* clean tungsten (110) surface, reaction Ta(NMe2)5 → Ta(NMe2)4* + NMe2* (dissociative adsorption), 1.13 nm² cell: r2SCAN+rVV10 (remark: other bonds change too) Ta-N distance at the transition state (a bond that the reaction breaks) 2.59 Å, lower bound on the transition state's imaginary frequency 41 cm-1